formula  case  functional  remark  result
an O vacancy near the interface of HfO2 on GaN(0001)  4.7 Å into the amorphous HfO2 from interface 2, the N face, (000-1), of GaN against HfO2, at a site bonded to 3 Hf  HSE06  one site in one model  net spin magnetic moment in charge state +2 0.00 μB; R_min(Hf-Hf) across the vacancy (charge +2) 3.85 Å
[RuO2(C4H4O6)(H2O)](aq)  trigonal bipyramidal, triplet, ligand bound by 1 alcohol O and 1 carboxyl O, protonated at alcohol O and carboxyl O; ligand, in any protonation state: L-tartrate  ωB97M-V/SMD//B3LYP-D4 with no outer waters  -  Wiberg bond order from Ru to the ligand's alcohol O 0.68; Ru-O(carboxyl) bond order (Wiberg) 0.45; Wiberg bond index for Ru–O(oxido) 1.49; WBI(Ru–OH₂) 0.28
cassiterite (SnO2)  Ru dopant on a Sn site, M_tot = 3 μ_B at q = +1, M_tot = 2 μ_B at q = 0  HSE06  -  total mass-weighted distortion ΔQ (+1/0) 1.44 amu^½ Å; ΔR_max between charge states +1 and 0 0.07 Å
amorphous InGaO_x (In/Ga = 2/1)  In atom (with a share of the trapped electrons; neighbours O at 2.15, 2.16, 2.21, 2.29 and 2.50 Å; nearest metal In at 3.01 Å; 2.0 Å from the defect) at an O vacancy (charge 0; the missing O was bonded to 3 In and 1 Ga; nearest metals In at 2.0 Å, In at 2.1 Å, In at 2.1 Å, Ga at 2.3 Å and Ga at 4.0 Å)  r2SCAN  a learned potential made the glass; it may ionize in a larger cell  number of s electrons gained within the atom's sphere on introducing the defect 0.10
O-doped wurtzite AlN with O on 6.25% of anion sites and charge-compensating vacancies on 2.08% of cation sites  (0001) film at +2% biaxial strain, Al47N45O3 cell, uniform polarization reversal through the layered hexagonal structure  r2SCAN+rVV10  -  transition-state cell volume normalized per cation site 18.57 Å^3; saddle-point c/a ratio 1.352; calculated band gap Eg (at the transition state) 4.20 eV
Sb_Ta in a-Ru37Ta37N26  averaged over the different sites  r2SCAN  a learned potential made the glass  Bader effective charge of Sb, positive for electron loss 0.08 e; VB(Sb) 21.4 Å^3; local magnetic moment of Sb 0 μB; nearest-neighbor distance of Sb 2.51 Å
one Na adatom on Si(111):H (one H on each surface Si)  -  HSE06//r2SCAN+rVV10  the same calculation in r2SCAN+rVV10 missed its lab check on barriers; the program warned about an electronic state  surface migration energy by the hopping mechanism, easiest direction 0.169 eV
elementary step Co(CO)4* → Co(CO)3* + CO* over the Si termination of CoSi2(111) in the presence of preadsorbed chlorine (8.1 atoms/nm²)  periodic surface cell of 1.12 square nanometres  harmonic transition-state theory on r2SCAN+rVV10//rev-vdW-DF2  the same calculation in rev-vdW-DF2 missed its lab check on clean surfaces' barriers; the surface itself rearranges; may be too fast, as any rise to the separated fragments isn't counted  base-10 logarithm of the forward reaction rate constant in s⁻¹ at 200 °C 3.4; base-10 logarithm of the forward reaction rate constant in s⁻¹ at 300 °C 5.2; base-10 logarithm of the forward reaction rate constant in s⁻¹ at 400 °C 6.5; log10 γ (reaction probability per gas-phase collision with the surface, no blocking by the layer, 300 °C) -8.6